Within r2SCAN, a Ga atom (bonded to 4 O; 3.85 Å from the defect) at an O vacancy (charge +2; the missing O was bonded to 3 Ga; nearest metals Ga at 2.1 Å, Ga at 2.3 Å, Ga at 2.7 Å, Ga at 2.7 Å and Ga at 3.8 Å) in amorphous indium gallium oxide with an atomic In:Ga ratio of 1:5 (remark: not checked against measurements; a learned potential made the glass; without the cell's charged background, about 0.2 eV higher per unit of positive charge; with the core hole its sign may differ) is found to have an initial-state Ga 1s core-level binding energy shift relative to the Ga average in the defect-free film of 0.28 eV and an initial-state gallium 1s core-electron binding energy minus that of the same atom without the defect of 0.50 eV.
Within r2SCAN+rVV10, the reaction Si-N + HCl → Si-Cl + H-N of one molecule with one Si-N bond in amorphous Si2N2O (at one 1.87 Å bond picked for a low product, with the attacked Si bonded to 1 O and 3 N, and the leaving N to 3 Si at angles of 89° and 153° to the bond) (remark: this method missed its lab check on reaction energies; a learned potential made the glass) is found to have a product-state energy with the free molecule plus empty glass as the zero of energy (negative = more stable) of -1.31 eV.
Within optB88-vdW//rev-vdW-DF2, Si2H6(ads) → 2 SiH3(ads) on NbSi2(10-12) (Si-terminated) with a preadsorbed I coverage of 5.2 nm⁻² (1.53 nm² cell) (remark: the same calculation in rev-vdW-DF2 missed its lab check on clean surfaces' barriers; the layer rearranges into a higher form than its reference, and a lower one may exist; an adsorbed state may be short-lived; no saddle, and the path may rise further) is found to have an energy of the highest point on the proposed reaction path with respect to the isolated adsorbed products of 2.60 eV.
Interstitial nitrogen in VSi2 (P6_222) (under 1 bar each of NH3 and H2, if no compound forms) was studied in PBEsol on rescaled r2SCAN geometries (remark: not checked against measurements), where its log10 of the nitrogen solubility (atoms per host atom) at 100 °C equals -33.2, its log10 of the nitrogen solubility (atoms per host atom) at 400 °C equals -18.0 and its log10 of the nitrogen solubility (atoms per host atom) at 800 °C equals -10.7.
A Ga atom (bonded to 4 O; 3.02 Å from the defect) at interstitial H (charge +1; as a hydroxyl; nearest metals Zn at 2.4 Å, Zn at 2.4 Å, Zn at 2.4 Å, Zn at 2.7 Å and Ga at 2.7 Å) in amorphous gallium zinc oxide with an atomic Ga:Zn ratio of 1:1 was studied in HSE06 on r2SCAN geometries (remark: such values missed their lab check; a learned potential made the glass), where its ⁷¹Ga NMR quadrupolar coupling parameter C_Q equals -16.7 MHz.
The etch step (*Ge)2GeF2 + Cl2(g) → (*Ge)GeClF2 + *GeCl (Cl2 breaking the Ge-Ge back bond; once the site has reacted with 1 F2) on Ge(111):F with one F per top Ge (1.25 nm² cell) was studied in HSE06-D3(BJ)//r2SCAN+rVV10 (remark: r2SCAN+rVV10 missed its lab check on barriers; a lower path may exist; an adsorbed atom starts beneath the surface), where its intrinsic activation energy (relative to the adsorbed reactant) equals 0.98 eV, its energy of the transition state relative to the isolated reactants equals 0.76 eV and its effective activation energy E_a,eff (largest uphill climb from any state to a later one) equals 0.98 eV.
Within PW6B95-D3(BJ)//ωB97X-D3(BJ), the product complex of the gas-phase protolysis Hf(N(CH3)2)3Cp + CH3OH → Hf(N(CH3)2)2(CH3O)Cp + HN(CH3)2 (singlet) (remark: not checked against measurements) is found to have a ΔH(298 K) relative to separated reactants of -107.7 kJ mol⁻¹.
β-Ga2O3 (C2/m) with As on 4.17% of the Ga sites (1.6×10²¹ cm⁻³) (periodic array of neutral dopants, site beside 6 O, at the undoped r2SCAN lattice, site symmetry m, no spin-orbit coupling) was studied in TASK on r2SCAN geometries (remark: not checked against measurements; another form is close in energy, and other methods may prefer it; one dopant per cell can't show mixed charge states), where its host-band free-carrier count per dopant equals 0.00.
Within HISS, interstitial O near the interface of amorphous Al2O3 on monolayer MoS2 (5.5 Å into the amorphous Al2O3 from interface 1, bonded to 2 Al + 1 O at charge +1, bonded to 3 Al at charge -2) (remark: one site in one model; the same calculation in HSE06 missed its lab check) is found to have a (+1/0) charge transition level above the VBM of monolayer MoS2 of 0.19 eV.
Within r2SCAN, an O atom (bonded to 3 In and 1 Zn; 3.16 Å from the defect) at an O vacancy (charge +2; the missing O was bonded to 2 In and 1 Zn; nearest metals In at 2.4 Å, Zn at 2.5 Å, In at 2.6 Å, In at 3.3 Å and In at 3.6 Å) in amorphous multicomponent oxide with In, Ga and Zn cations in a mole ratio of 10:1:1 (remark: such values missed their lab check; a learned potential made the glass; the structure isn't a minimum in HSE06; includes a lasting rearrangement of the glass) is found to have a ¹⁷O quadrupolar coupling constant C_Q of -3.86 MHz and a quadrupolar asymmetry of 0.42.
a free-standing (101) slab of monoclinic (P21/c) ZrO2 with 8 cation layers (with 3 H2O taken up on each face per 42 Å² cell) was studied in one-shot HSE06 on r2SCAN+rVV10 orbitals and geometries (remark: not checked against measurements), where its E_form from bulk monoclinic P21/c and free molecular H2O at 0 K equals 13.5 meV per cation.
The band of the O-H stretch of hydrogen-bonded OH bonded to two Al (the lower in wavenumber of 2 such; one mode per cell) at the reacting site after the step O-H* + Si(nPr)Cl3 → O-Si(nPr)Cl2* + HCl on OH-terminated α-Al2O3(0001) with 15.3 bridging OH nm⁻² (1.4 nm² cell) was studied in PBEsol (remark: such values missed their lab check in r2SCAN+rVV10; the product may have lower forms), where its band position (harmonic approximation) equals 3482 cm^-1.
An O atom (bonded to 2 Ga and 2 Zn; 3.33 Å from the defect) at interstitial H (charge -1; as a hydroxyl; nearest metals Ga at 2.4 Å, Zn at 2.7 Å, Ga at 2.7 Å, Ga at 3.0 Å and Zn at 3.1 Å) in amorphous gallium zinc oxide with an atomic Ga:Zn ratio of 2:1 was studied in r2SCAN (remark: such values missed their lab check; a learned potential made the glass; metals trap two of the electrons), where its ¹⁷O quadrupolar coupling constant C_Q equals 2.23 MHz and its quadrupolar asymmetry equals 0.15.
An In atom (bonded to 5 O; 3.42 Å from the defect) at an O vacancy with one H 2.1 Å away (charge -1; as H on metal; the missing O was bonded to 1 In and 3 Zn; the metals nearest to the vacant site are Zn at 1.6 Å, Zn at 1.9 Å, In at 2.0 Å, Zn at 2.7 Å and Zn at 3.3 Å) in amorphous In-Ga-Zn oxide (In:Ga:Zn = 3:1:1) was studied in LAK on r2SCAN geometries (remark: such values missed their lab check, which had only other elements; a learned potential made the glass; it may ionize in a larger cell; metals trap two of the electrons, and in HSE06 such forms are almost never as stable as charge +1; the sign means little, as η is near 1), where its ¹¹⁵In NMR quadrupolar coupling parameter C_Q equals 274 MHz.
Within LDA, polar orthorhombic (Pca21) Hf0.5Zr0.5O2 with N on 3.12% of the anion sites and compensating vacancies on 1.56% of the O sites ((111) film at -2% biaxial strain, one quasi-random Hf16Zr16O61N2 cell) (remark: not checked against measurements) is found to have a calculated bandgap (counting any defect levels) of 3.3 eV.
A vacancy on the selenium sublattice in ZnSe (net spin 0 μB at charge +2 and 1 μB at charge +1) was studied in r2SCAN + one-dimensional multiphonon theory with HSE06 coupling (remark: one charge is never the lowest (negative U); one vibration describes it poorly; from an extrapolated curve; near or past the s-wave limit, so it only shows fast capture; such values missed their lab check badly, and real capture can be far faster), where its electron trapping cross-section at room temperature, direct multiphonon mechanism, trap charge +2 before capture equals 4.1e-13 cm².
Mg on the W site at the (114)[1-10] symmetric tilt grain boundary in C11b WSi2 (one solute atom per 0.82 nm²) was studied in RPBE (remark: not checked against measurements), where its segregation energy at the most stable site, relative to a substitutional site in bulk WSi2 (negative = favorable segregation) equals -1.24 eV.
A neutral Bi atom on As's site in InAs(110) surface without adsorbates (1.57 nm² cell) was studied in r2SCAN+rVV10, where its mean Bi–host bond length with Bi in the top atomic layer equals 2.88 Å, its bond length averaged over all bonds from a second-atomic-layer Bi atom to the host lattice equals 2.84 Å, its average bond length between Bi in the third atomic layer and its host neighbors equals 2.85 Å, its ⟨d(Bi–host)⟩, layer 4 equals 2.82 Å and its d_avg of the Bi–host bonds with Bi in atomic layer 6 equals 2.82 Å.
The reaction Sb(CH3)3(g) → Sb(CH3)2* + CH3* (dissociative adsorption) at the two atoms of one dimer (bare Si and bare Si) on (001)-oriented Si with an otherwise H-saturated 2×1 surface reconstruction (2.36 nm² cell) was studied in HSE06-D3(BJ)//r2SCAN+rVV10 (remark: its k-points omit Γ, so the gap may be too wide), where its calculated HOMO–LUMO gap of the thin slab before reaction (including surface states) equals 1.56 eV, its top of the slab's occupied states referenced to vacuum before the step equals -5.34 eV, its lowest unoccupied energy level of the starting slab with respect to vacuum equals -3.78 eV, its calculated transition-state bandgap of the thin slab with surface states included equals 1.79 eV and its calculated thin-slab band gap including surface states with the products adsorbed equals 2.40 eV.
Within CCSD(T)//ωB97X-D3(BJ), the gas-phase dissociative ionization e⁻ + SnMe3Et → SnMe2Et⁺ + CH3 + 2 e⁻ (remark: not checked against measurements) is found to have a thermodynamic threshold energy at 0 K of 9.29 eV.
Within HSE06 on r2SCAN geometries, 3C-SiC (F-43m) with Pb on 3.12% of the Si sites (1.5×10²¹ cm⁻³) (periodic array of neutral dopants, at the undoped r2SCAN lattice, no spin-orbit coupling) (remark: not checked against measurements) is found to have a ΔE_VBM (doped minus undoped, host cores aligned) of 0.055 eV, a retained spectral weight at the valence band maximum (VBM) of 86 %, an atom-projected weight of Pb at the valence band edge E_V of 4.7 %, a shift of the conduction band minimum on doping, referenced to the host atomic cores of 0.055 eV, a spectral weight P_Km(k) of the conduction band edge state of 96 % and a Pb character of the CBM of 3.2 %.
V_O + Cl near the interface of o-HfO2(100) on amorphous SiO2 (0.3 Å into the orthorhombic HfO2 from interface 1) was studied in r2SCAN (remark: one site in one model; includes a wider rearrangement of the stack; not checked against measurements), where its reaction energy for defect passivation by Cl2 molecules (negative for exothermic), Fermi level at gap centre of orthorhombic-phase HfO2 equals -1.45 eV and its passivation reaction energy (negative if exothermic) from HCl, releasing 1/2 H2 (Fermi level at mid-gap of orthorhombic HfO2) equals -0.48 eV.
a complex of one oxygen vacancy and 2 fluorine atoms near the interface of orthorhombic-phase Hf0.5Zr0.5O2(100) on amorphous Al2O3 (0.0 Å into the amorphous Al2O3 from interface 1) was studied in HSE06 (remark: one site in one model), where its total spin magnetisation in charge state 0 equals 0.00 μ_B.
Within harmonic transition-state theory on rev-vdW-DF2, MoOF4* dissociation to MoF4* + O* on F/Mo(110) with 10.7 F atoms/nm² (1.12 nm² cell) (remark: this method missed its lab check on clean surfaces' barriers; the layer has a lower arrangement that the search missed; the layer rearranges into a higher form than its reference, and a lower one may exist; the barrier may be far too high, as the top wasn't joined to the reactant; no saddle, as the path falls straight to the products; may be too fast, as any rise to the separated fragments isn't counted) is found to have a log10 γ (reaction probability per gas-phase collision with the surface, no blocking by the layer, 300 °C) of 0.0.